Computed values

orthorhombic InGaN2 (100) [wurtzite (11-20)] on a cubic ZnS (110) substrate was studied in r2SCAN+rVV10 with HSE06 band edges, where its valence-band edge of the film above that of the substrate equals 0.0884 eV and its conduction-band edge of the film above that of the substrate equals -1.72 eV.
Within HSE06 + spin-orbit coupling, the InP/InxAl1−xAs (x = 0.75) heterojunction grown on InP(001) is found to have a conduction-band edge of the second layer above that of the first layer of -0.123 eV, a valence-band edge of the first layer above that of the second layer of -0.383 eV, a computed Eg(first layer) of 1.38 eV and a computed Eg(second layer) of 0.878 eV.